the reaction CH3N(CH)CHCHNCH3* → CH3NCHCH* + CH3NCH* on Co/Si-terminated CoSi(100) by optB88-vdW//rev-vdW-DF2 (remark: the same calculation in rev-vdW-DF2 missed its lab check) -> intrinsic activation energy of the surface step, from the adsorbed reactant 1.18 eV
the reaction CNH2* → NH2* + C* on Al-terminated θ-CuAl2(001) by optB88-vdW//rev-vdW-DF2 (remark: the same calculation in rev-vdW-DF2 missed its lab check) -> intrinsic activation energy of the surface step, from the adsorbed reactant 0.73 eV
the reaction BCl2* → BCl* + Cl* on Mo(111) by rev-vdW-DF2 (remark: this method missed its lab check) -> intrinsic activation energy of the surface step, from the adsorbed reactant 0.08 eV
bond cleavage in Mo(NH₃)Cl₄* yielding Mo(NH₂)Cl₄* and H* on the Mo/N-terminated (001) facet of β-phase Mo₂N by RPBE//rev-vdW-DF2 -> intrinsic activation energy of the surface step, from the adsorbed reactant 1.34 eV
the reaction SiClCH3* → CH3* + SiCl* on Co(0001) by rev-vdW-DF2 (remark: this method missed its lab check) -> intrinsic activation energy of the surface step, from the adsorbed reactant 0.83 eV
the reaction CH2CH* → CH2* + CH* on Al/Sc-terminated Al3Sc(111) by rev-vdW-DF2 (remark: this method missed its lab check) -> intrinsic activation energy of the surface step, from the adsorbed reactant 0.97 eV
formation of Al(N(CH₃)₂)2* and F* from Al(N(CH₃)₂)2F* on the Al₃Ta(110) slab terminated by Al atoms by RPBE//rev-vdW-DF2 -> intrinsic activation energy of the surface step, from the adsorbed reactant 0.70 eV, TS energy vs. gas-phase reactant -0.96 eV
the reaction CH3C(C)OH* → CH2C(C)OH* + H* on Rh(211) by optB88-vdW//rev-vdW-DF2 (remark: the same calculation in rev-vdW-DF2 missed its lab check) -> intrinsic activation energy of the surface step, from the adsorbed reactant 0.42 eV
elementary step cyclo[C(C(CH)(CH₃))CCHC(CH₃)(O)CHCH]* -> cyclo[C(C(C)(CH₃))CCHC(CH₃)(O)CHCH]* + H* on the Ru(10-11) surface by r2SCAN+rVV10//rev-vdW-DF2 (remark: the same calculation in rev-vdW-DF2 missed its lab check) -> intrinsic activation energy of the surface step, from the adsorbed reactant 0.57 eV
loss of one Cl atom from adsorbed RuCl(CO)₃ to the surface, forming Ru(CO)₃* and Cl*, on Al-terminated RuAl(100) by optB88-vdW//rev-vdW-DF2 (remark: the same calculation in rev-vdW-DF2 missed its lab check) -> intrinsic activation energy of the surface step, from the adsorbed reactant 0.09 eV
HCl* → Cl* + H* on O-precovered Ir(111) (5.8 O/nm²), A = 1.03 nm² by optB88-vdW//rev-vdW-DF2 (remark: the same calculation in rev-vdW-DF2 missed its lab check on clean surfaces' barriers; an adsorbed state may be short-lived) -> intrinsic activation energy of the surface step, from the adsorbed reactant 0.22 eV
scission of surface-bound CH₃CHCHN(CH₃)CH₃ into surface-bound N(CH₃)₂ and CH₃CHCH on the Ni/Si termination of NiSi(111) by r2SCAN+rVV10//rev-vdW-DF2 (remark: the same calculation in rev-vdW-DF2 missed its lab check) -> intrinsic activation energy of the surface step, from the adsorbed reactant 0.95 eV, TS energy vs. gas-phase reactant -1.43 eV
the reaction HCO* → CO* + H* on Si-terminated IrSi(011) (axes b < a < c) by r2SCAN+rVV10//rev-vdW-DF2 (remark: the same calculation in rev-vdW-DF2 missed its lab check) -> intrinsic activation energy of the surface step, from the adsorbed reactant 1.13 eV
conversion of cyclo[CH(SiCl₃)CHCHCHCH]* to cyclo[CH(SiCl₂)CHCHCHCH]* + Cl* over RhSi(011) (MnP prototype, Si-terminated, axes b < a < c) by optB88-vdW//rev-vdW-DF2 (remark: the same calculation in rev-vdW-DF2 missed its lab check) -> intrinsic activation energy of the surface step, from the adsorbed reactant 1.19 eV, TS energy vs. gas-phase reactant -0.56 eV
loss of one H atom from adsorbed HCHO to the surface, forming HCO* and H*, on Si-terminated Mo₃Si(110) by r2SCAN+rVV10//rev-vdW-DF2 (remark: the same calculation in rev-vdW-DF2 missed its lab check) -> intrinsic activation energy of the surface step, from the adsorbed reactant 0.62 eV, TS energy vs. gas-phase reactant -0.76 eV
loss of chlorine to the surface, cyclo[C(CH₂CH₃)(SiCl₂)CHCHCHCH]* → cyclo[C(CH₂CH₃)(SiCl)CHCHCHCH]* + Cl*, on Ni-terminated δ-Ni₂Si(100) (axes b < a < c) by optB88-vdW//rev-vdW-DF2 (remark: the same calculation in rev-vdW-DF2 missed its lab check) -> intrinsic activation energy of the surface step, from the adsorbed reactant 0.27 eV